[PET-OMat-S (machine-learned potential)] Zr4Co4Sb3As (P-43m): formation energy = -0.77 eV per atom
[PBEsol] hexagonal Pt₂Sn₃ (P6₃/mmc): formation energy = -0.54 eV per atom
[PBE] Cu4VO4 (I-4) (remark: doubtful: it includes the strain energy of another functional's geometry): formation energy = -0.99 eV per atom
[PBE] tetragonal Ti₆MgAlC₂ (P4/mmm) (remark: doubtful: it includes the strain energy of another functional's geometry): formation energy = -0.51 eV per atom